compound  space group  functional  result
BiNiIn₂O₆  R3  r2SCAN+U  orbital-resolved DOS at E_F for Bi 6s (eV⁻¹ per Bi atom) 0.34; orbital-resolved DOS at E_F for Bi 6p (eV⁻¹ per Bi atom) 0.007; orbital-resolved DOS at E_F for Ni 3d (eV⁻¹ per Ni atom) 0.11; orbital-resolved DOS at E_F for In 5s (eV⁻¹ per In atom) 0.004; orbital-resolved DOS at E_F for In 5p (eV⁻¹ per In atom) 0.012; orbital-resolved DOS at E_F for O 2p (eV⁻¹ per O atom) 0.18
Ca₃Sn  P6₃/mmc  r²SCAN  Sn 5s PDOS per atom integrated over occupied states 1.7; centre of gravity of the occupied Sn 5s states with respect to the Fermi energy -7.42 eV; Sn 5p PDOS per atom integrated over occupied states 4.5; centre of gravity of the occupied Sn 5p states with respect to the Fermi energy -2.02 eV
Mg₃Al₂  P4₁32  r²SCAN  ΔE_f -0.02 eV atom⁻¹
K₄Au₂BiAs  Amm2  r2SCAN+rVV10 shifted to the HSE06 gap  computed E_onset − E_g 0.39 eV; photon energy at which the direct absorption coefficient reaches 10 μm⁻¹ 2.32 eV; direct contribution to the absorption coefficient at 589 nm 2.6 per μm; ideal solar cell efficiency η (thickness L = 0.5 μm, direct absorption) 21.1 %
C₇H₅ClN₄O  P2₁/c  HSE06  computed band-gap energy 4.63 eV
CsBaPuO₄  I4mm  r2SCAN+U  energy above hull (E_hull) 19 meV/atom; mass density 7.03 g/cm³
Ba₂TiS₄  P2₁/c  HSE06  computed band-gap energy 3.21 eV
C₁₂H₈CdN₁₀S₂  Aea2  r2SCAN+rVV10  ΔE_f 0.07 eV atom⁻¹
Ba₅Al₂As₆  Pbam  r2SCAN+rVV10  second-order elastic constant C11 101 GPa; second-order elastic constant C12 18.8 GPa; second-order elastic constant C13 19.9 GPa; second-order elastic constant C22 70.2 GPa; second-order elastic constant C23 26.7 GPa; second-order elastic constant C33 79.9 GPa
Sc4InGeC2  P-6m2  r²SCAN  CIELAB lightness L* 77; colour parameter a* 1; CIE 1976 b* coordinate 11; CIE 1976 a,b chroma 11
Mg2Pd5Te  Pbam  r²SCAN  electric field gradient V_zz at Mg -0.70 ×10²¹ V/m²; EFG asymmetry parameter η at the Mg site 0.73; magnitude of e²qQ/h at the Mg site 3.38 MHz; highest nuclear quadrupole resonance frequency of magnesium 0.933 MHz; electric field gradient V_zz at Te 8.48 ×10²¹ V/m²; EFG asymmetry parameter η at the Te site 0.45
LiMnNp2O8  Cmmm  r2SCAN+U  energy above hull (E_hull) 73 meV/atom; mass density 7.60 g/cm³
C₁₆H₂₈Cl₆MnN₄  P1̄  r2SCAN+rVV10  second-order elastic constant C24 -1.7 GPa; second-order elastic constant C25 1.4 GPa; second-order elastic constant C26 3.1 GPa; second-order elastic constant C34 7.2 GPa; second-order elastic constant C35 6.9 GPa; second-order elastic constant C36 3.2 GPa
Cs₂TlTiCl₆  P1̄  r2SCAN+U+rVV10  occupied Ti 3d band centre relative to the VBM -2.53 eV; Cl 3p PDOS per atom integrated over occupied states 5.6; occupied Cl 3p band centre relative to the VBM -2.98 eV
Cs3MoS3  C2/m  HSE06  computed band-gap energy 1.78 eV
WCo₂Ir  Cmcm  r²SCAN  modulus of rigidity 145 GPa; Young's modulus 371 GPa; Poisson ratio (ν) 0.28; mass density 16.2 g/cm³; bulk modulus under hydrostatic loading 283 GPa; A^U 0.19